Simulation summary

Hf1 Se6 Ti1 Zr1 in P3m1 | PBE+D3(BJ) | cell parameter a 3.650 Å | c-axis length 17.87 Å
rhombohedral tetraboron carbide, neutral B vacancy (V<sub>B</sub>) (next to 5 B and 1 C), 30 atoms per supercell | r²SCAN | net spin magnetisation per cell 0.968 μB | maximum atom-resolved spin moment 0.144 μB
baddeleyite-type titanium(IV) oxide, (010) slab, t<sub>film</sub> = 4.9 Å | RPBE (remark: doubtful: it includes the strain energy of another functional's geometry) | surface formation energy 1.32 J/m^2; vs experiment: TiO2 (rutile, P42/mnm): mean surface energy = 2.2 J/m² (surface enthalpy)
β-tin elemental silicon in I4<sub>1</sub>/amd, (001) slab, t<sub>film</sub> = 5.3 Å | PBEsol | average DOS within approximately ±0.4 eV of the Fermi level 0.369 states/eV per atom
Co1 Ge1 Ni2 Si2 Ti3 in Pm | PBE | E<sub>form</sub> -0.74 eV/atom
N1 Na1 Sn1 in P6<sub>3</sub>mc | PBE+D3 | theoretical maximum gap around the Fermi energy 1.058 eV | theoretical energy separation between the highest filled and lowest empty states 1.058 eV
Co1 I2 O8 in R-3, two-dimensional crystal, 2 monolayers | rev-vdW-DF2 | average distance from each atom to its closest neighbor 1.828 Å | separation of the outermost nuclei along the surface normal 13.44 Å | average interlayer spacing 6.966 Å
Si4GeC3 in P-43m | PET-OMat-S (machine-learned potential) | average volume per atom 12.9 A^3/atom
Ni1 Si1 V1 in F-43m, Fe atom occupying a Ni lattice site (Fe<sub>Ni</sub>), with 25% iron | LDA (remark: doubtful) | average DOS within approximately ±0.4 eV of the Fermi level 0.673 states/eV per atom | spin polarization P close to the Fermi level 38.50 %
YScTaNbO8 in P2 | r²SCAN | average volume per atom 12.2 A^3/atom
stishovite (silicon(IV) oxide), (001) slab, t<sub>film</sub> = 6.7 Å | SevenNet-l3i5 (machine-learned potential) | surface formation energy 2.56 J/m^2; vs experiment: SiO2 (phase not stated): mean surface energy = 0.287 J/m²
As1 Mo1 P2 Ta1 W1 in Cm | PBE | E<sub>form</sub> -0.50 eV/atom
Ba1 Ca1 Hf2 O6 in I-42m | PBEsol | E<sub>form</sub> -3.44 eV/atom
Mo2 Re2 S10 W1 in Cm, two-dimensional crystal, 1L | PBE | electron affinity 4.29 eV
Na4 O8 S1 Se1 in F222 | WC (remark: doubtful: it includes the strain energy of another functional's geometry) | mixing enthalpy with respect to Fddd Na<sub>2</sub>SO<sub>4</sub> and Fddd Na<sub>2</sub>SeO<sub>4</sub> 2.896 meV/atom
Nb1 S1 Se1 in R3m, two-dimensional crystal, 4 monolayers | rev-vdW-DF2 (remark: doubtful) | work function Φ 5.85 eV